DFT-LDA run on Ag2ClBr (P4/mmm, No. 123) (remark: doubtful: it includes the strain energy of another functional's geometry) finished: configurational energy (R-3m ordering taken as zero) = 3.792 meV/atom
PW91 run on GeBiTe2 (C2/m, No. 12) (remark: doubtful: it includes the strain energy of another functional's geometry) finished: configurational energy (R-3m ordering taken as zero) = 15.47 meV/atom
LAK run on SnGeTe2 (Fd-3m, No. 227) (remark: doubtful: it includes the strain energy of another functional's geometry) finished: configurational energy (R-3m ordering taken as zero) = -0.174 meV/atom
DFT-LDA run on RhCo (Fd-3m, No. 227) (remark: doubtful) finished: configurational energy (R-3m ordering taken as zero) = 7.780 meV/atom
WC run on ScGaN2 (Fd-3m, No. 227) (remark: doubtful: it includes the strain energy of another functional's geometry) finished: configurational energy (R-3m ordering taken as zero) = 6.263 meV/atom
PW91 run on HfWC2 (Fd-3m) (remark: doubtful: it includes the strain energy of another functional's geometry) finished: configurational energy (R-3m ordering taken as zero) = 9.942 meV/atom
hybrid DFT (HSE06) run on Sn2SSe (Imma, No. 74) (remark: doubtful: it includes the strain energy of another functional's geometry) finished: configurational energy (R-3m ordering taken as zero) = 4.710 meV/atom
PBE0 run on MgZnSe2 (Imma) (remark: doubtful: it includes the strain energy of another functional's geometry) finished: configurational energy (R-3m ordering taken as zero) = 2.162 meV/atom
SevenNet-l3i5 (machine-learned potential) run on L10 PdNi finished: configurational energy (R-3m ordering taken as zero) = -45.85 meV/atom
DFT (r2SCAN) run on Zr2CO (Fd-3m, No. 227) (remark: doubtful: it includes the strain energy of another functional's geometry) finished: configurational energy (R-3m ordering taken as zero) = -4.246 meV/atom
DFT (r2SCAN) run on ScInN2 (Imma, No. 74) finished: configurational energy (R-3m ordering taken as zero) = 14.62 meV/atom
vdW-DF run on Nb2CN (Fd-3m, No. 227) (remark: doubtful: it includes the strain energy of another functional's geometry) finished: configurational energy (R-3m ordering taken as zero) = 6.481 meV/atom
MACE-MPA-0 (machine-learned potential) run on CoFe (Pm-3m, No. 221) (remark: doubtful: the cells may differ in a second way, such as a distortion that only some of them made, so their differences needn't come from the stated change) finished: configurational energy (R-3m ordering taken as zero) = -117.3 meV/atom
MACE-MPA-0 (machine-learned potential) run on L10 PdAu (P4/mmm) finished: configurational energy (R-3m ordering taken as zero) = -23.29 meV/atom
MACE-MPA-0+D3(BJ) (machine-learned potential) run on beta-KBiS2, P2/m-ordered, unlike-pair fraction 50% finished: configurational energy (R-3m ordering taken as zero) = 0.001 meV/atom
MS2 run on PbCdTe2 (Imma) (remark: doubtful: it includes the strain energy of another functional's geometry) finished: configurational energy (R-3m ordering taken as zero) = 10.36 meV/atom
DFT (PBE) run on MgAl (Fd-3m, No. 227) (remark: doubtful) finished: configurational energy (R-3m ordering taken as zero) = -0.175 meV/atom
PET-OMat-S (machine-learned potential) run on LiNiO2 (P4/mmm, No. 123) finished: configurational energy (R-3m ordering taken as zero) = 89.22 meV/atom
PET-MAD-S 1.6 (machine-learned potential) run on HfZrC2 (Fd-3m) finished: configurational energy (R-3m ordering taken as zero) = -0.064 meV/atom
MS2 run on CaMg (R-3m), C2/m order (remark: doubtful: it includes the strain energy of another functional's geometry) finished: configurational energy (R-3m ordering taken as zero) = 0.851 meV/atom
DFT (PBE) run on LiGaO2 (Imma, No. 74) (remark: doubtful: it includes the strain energy of another functional's geometry) finished: configurational energy (R-3m ordering taken as zero) = 105.8 meV/atom
revPBE run on TiCrC2 (Fd-3m, No. 227) (remark: doubtful: it includes the strain energy of another functional's geometry) finished: configurational energy (R-3m ordering taken as zero) = 2.890 meV/atom
SevenNet-0 (machine-learned potential) run on BaSrO2 (Imma), P-1 order finished: configurational energy (R-3m ordering taken as zero) = 15.06 meV/atom
DFT-LDA run on Hf2CN (Imma) (remark: doubtful: it includes the strain energy of another functional's geometry) finished: configurational energy (R-3m ordering taken as zero) = -1.690 meV/atom
DFT (PBE) run on PtCu (C2, No. 5) (remark: doubtful: it includes the strain energy of another functional's geometry) finished: configurational energy (R-3m ordering taken as zero) = 57.16 meV/atom
DFT (r2SCAN) run on TiVC2 (Imma, No. 74) (remark: doubtful: it includes the strain energy of another functional's geometry) finished: configurational energy (R-3m ordering taken as zero) = 12.96 meV/atom
DFT-LDA run on CoNi (Fd-3m) (remark: doubtful: it includes the strain energy of another functional's geometry) finished: configurational energy (R-3m ordering taken as zero) = -0.269 meV/atom
SevenNet-0 (machine-learned potential) run on TaNbC2 (P4/mmm) finished: configurational energy (R-3m ordering taken as zero) = -0.590 meV/atom
DFT-LDA run on MgZnO2 (P4/mmm, No. 123) finished: configurational energy (R-3m ordering taken as zero) = -4.421 meV/atom
DFT (PBE) run on VNbC2 (P4/mmm, No. 123) (remark: doubtful: it includes the strain energy of another functional's geometry) finished: configurational energy (R-3m ordering taken as zero) = 34.23 meV/atom
MACE-MPA-0 (machine-learned potential) run on B2 CoAl finished: configurational energy (R-3m ordering taken as zero) = -348.2 meV/atom
PBE+D3 run on NaBiSe2 (Fd-3m) finished: configurational energy (R-3m ordering taken as zero) = 0.540 meV/atom